Calculated properties

According to r2SCAN meta-GGA, CuPN2 (space group Fdd2) has a V/N of 9.5 Å3/atom.